rev-vdW-DF2 predicts that H* elimination from adsorbed Ni(iPr-amd)2 to give Ni(CH3CH(CH3)NC(CH3)NC(CH3)CH3)(iPr-amd)* on Al/Ni-terminated NiAl(110) precovered with 1.8 CH3CH(CH2)CH3/nm² (1.64 nm² cell, iPr-amd: N,N'-diisopropylacetamidinate) has a stretched C-H bond length in the TS geometry (bond breaking) of 1.78 Å, an abs(ν_imag) at the TS, rigid slab of 477 cm⁻¹, a total net Bader charge of the adsorbed species in the TS geometry of -0.64 e and a zero-point energy correction to the forward activation energy of -0.22 eV.
rev-vdW-DF2 gives the reaction chd* → cyclo[CH2CHCHCHCHCH]* + H* on Mo(110) precovered with 1.7 C6H6 per nm² (1.75 nm² cell, chd: 1,3-cyclohexadiene) a stretched C-H bond length in the TS geometry (bond breaking) of 1.48 Å, an abs(ν_imag) at the TS, rigid slab of 799 cm⁻¹, a total net Bader charge of the adsorbed species in the TS geometry of -1.13 e and a zero-point energy correction to the forward activation energy of -0.09 eV.
rev-vdW-DF2 gives CH3CHCH2* → CH3CHCH* + H* on Al/Cu-terminated θ-CuAl2(101) a stretched C-H bond length in the TS geometry (bond breaking) of 1.47 Å, an abs(ν_imag) at the TS, rigid slab of 966 cm⁻¹, a total net Bader charge of the adsorbed species in the TS geometry of -1.00 e and a zero-point energy correction to the forward activation energy of -0.13 eV.
rev-vdW-DF2 gives the reaction EtCpH* → (EtCp)* + H* on Rh(100) (EtCpH: 1-ethylcyclopentadiene) a stretched C-H bond length in the TS geometry (bond breaking) of 1.33 Å, an abs(ν_imag) at the TS, rigid slab of 444 cm⁻¹, a total net Bader charge of the adsorbed species in the TS geometry of -0.16 e and a zero-point energy correction to the forward activation energy of -0.11 eV.
rev-vdW-DF2 predicts that the reaction Hf(MeCp)2* → Hf(cyclo[C(CH2)CHCHCHCH])(MeCp)* + H* on Hf/N-terminated HfN(100) (remark: the barrier may be too low, as DFT didn't follow the whole path) has a stretched C-H bond length in the TS geometry (bond breaking) of 1.35 Å, an abs(ν_imag) at the TS, rigid slab of 612 cm⁻¹, a total net Bader charge of the adsorbed species in the TS geometry of -0.46 e and a zero-point energy correction to the forward activation energy of -0.15 eV.
rev-vdW-DF2 predicts that the reaction Co(acac)3* → Co(CH3C(O)CHC(CH2)O)(acac)2* + H* on Si-terminated CoSi2(111) precovered with 5.4 Cl per nm² (1.49 nm² cell, acac: acetylacetonate) has a stretched C-H bond length in the TS geometry (bond breaking) of 1.62 Å, an abs(ν_imag) at the TS, rigid slab of 1239 cm⁻¹, a total net Bader charge of the adsorbed species in the TS geometry of -1.33 e and a zero-point energy correction to the forward activation energy of -0.15 eV.
rev-vdW-DF2 gives the reaction Ru(tmm)(CO)3* → Ru(CH2C(CH)CH2)(CO)3* + H* on Al-terminated RuAl(100) precovered with 5.0 C2H5 per nm² (1.61 nm² cell, tmm: trimethylenemethane) a stretched C-H bond length in the TS geometry (bond breaking) of 1.47 Å, an abs(ν_imag) at the TS, rigid slab of 1261 cm⁻¹, a total net Bader charge of the adsorbed species in the TS geometry of -2.10 e and a zero-point energy correction to the forward activation energy of -0.23 eV.
rev-vdW-DF2 predicts that the reaction Ir(C2H4)2(Cp)* + O* → Ir(cyclo[CCHCHCHCH])(C2H4)2* + OH* on Ir(211) precovered with 7.7 O per nm² (1.82 nm² cell) (remark: the barrier may be too high, as the path starts above the reactants' lowest state) has a stretched C-H bond length in the TS geometry (bond breaking) of 1.37 Å, a forming H-O bond distance at the TS of 1.25 Å, an abs(ν_imag) at the TS, rigid slab of 1300 cm⁻¹, a total net Bader charge of the adsorbed species in the TS geometry of 0.05 e and a zero-point energy correction to the forward activation energy of -0.15 eV.
rev-vdW-DF2 predicts that the reaction Ru(CH2CHCHCH2)(PhEt)* → Ru(CH2CHCCH2)(PhEt)* + H* on Ru(10-15) precovered with 11.8 H per nm² (1.69 nm² cell, PhEt: ethylbenzene) has a stretched C-H bond length in the TS geometry (bond breaking) of 1.71 Å, an abs(ν_imag) at the TS, rigid slab of 582 cm⁻¹, a total net Bader charge of the adsorbed species in the TS geometry of -0.40 e and a zero-point energy correction to the forward activation energy of -0.18 eV.
rev-vdW-DF2 predicts that the surface reaction CH3C(CH)(CH3)NH2(ads) + O(ads) → CH3C(C)(CH3)NH2(ads) + OH(ads) on W(110) has a stretched C-H bond length in the TS geometry (bond breaking) of 1.64 Å, a forming H-O bond distance at the TS of 1.24 Å, an abs(ν_imag) at the TS, rigid slab of 1429 cm⁻¹, a total net Bader charge of the adsorbed species in the TS geometry of -1.71 e and a zero-point energy correction to the forward activation energy of -0.12 eV.
rev-vdW-DF2 predicts that the reaction Ni(dmap)2* → Ni(CH3N(CH3)CHCH(CH3)O)(dmap)* + H* on Ni/Si-terminated NiSi(111) precovered with 3.9 CH3 per nm² (1.54 nm² cell, dmap: 1-dimethylamino-2-propoxide) (remark: the layer rearranges into a higher form than its reference, and a lower one may exist) has a stretched C-H bond length in the TS geometry (bond breaking) of 2.09 Å, an abs(ν_imag) at the TS, rigid slab of 793 cm⁻¹, a total net Bader charge of the adsorbed species in the TS geometry of -2.17 e and a zero-point energy correction to the forward activation energy of -0.25 eV.
rev-vdW-DF2 gives the loss of one H atom from a ligand of adsorbed Pt(acac)2 yielding Pt(CH3C(O)CHC(CH2)O)(acac)* and H* on Pt(111) (acac: acetylacetonate) a stretched C-H bond length in the TS geometry (bond breaking) of 1.46 Å, an abs(ν_imag) at the TS, rigid slab of 891 cm⁻¹, a total net Bader charge of the adsorbed species in the TS geometry of 0.39 e and a zero-point energy correction to the forward activation energy of -0.15 eV.
rev-vdW-DF2 predicts that the reaction Ti(CH3CH(CH3)O)* → Ti(CH3C(CH3)O)* + H* on Si/Ti-terminated C54-TiSi2(131) (axes a < b < c) has a stretched C-H bond length in the TS geometry (bond breaking) of 1.88 Å, an abs(ν_imag) at the TS, rigid slab of 596 cm⁻¹, a total net Bader charge of the adsorbed species in the TS geometry of 0.07 e and a zero-point energy correction to the forward activation energy of -0.20 eV.
rev-vdW-DF2 predicts that the surface step Ni(CH2CHCH2)2* → Ni(CH2CHCH2)(CH2CCH2)* + H* on the Ni termination of δ-Ni2Si(100) (cell axes b < a < c) covered beforehand with 6.7 CH3 per nm² (slab area 1.05 × 10⁻¹⁴ cm² per cell) (remark: the layer rearranges into a higher form than its reference, and a lower one may exist) has a stretched C-H bond length in the TS geometry (bond breaking) of 1.75 Å, an abs(ν_imag) at the TS, rigid slab of 750 cm⁻¹, a total net Bader charge of the adsorbed species in the TS geometry of -0.24 e and a zero-point energy correction to the forward activation energy of -0.17 eV.
rev-vdW-DF2 predicts that the reaction Ti(N(CH3)2)2* → Ti(CH3NCH2)(N(CH3)2)* + H* on Si/Ti-terminated Ti5Si3(0001) (remark: the program warned about an electronic state) has a stretched C-H bond length in the TS geometry (bond breaking) of 1.41 Å, an abs(ν_imag) at the TS, rigid slab of 622 cm⁻¹, a total net Bader charge of the adsorbed species in the TS geometry of -0.20 e and a zero-point energy correction to the forward activation energy of -0.09 eV.
rev-vdW-DF2 gives the reaction CH* → C* + H* on Si-terminated tetragonal WSi2(112) precovered with 4.8 Cl per nm² (slab area 1.24 × 10⁻¹⁴ cm² per cell) (remark: the surface itself rearranges) a stretched C-H bond length in the TS geometry (bond breaking) of 1.87 Å, an abs(ν_imag) at the TS, rigid slab of 643 cm⁻¹, a total net Bader charge of the adsorbed species in the TS geometry of -2.04 e and a zero-point energy correction to the forward activation energy of -0.15 eV.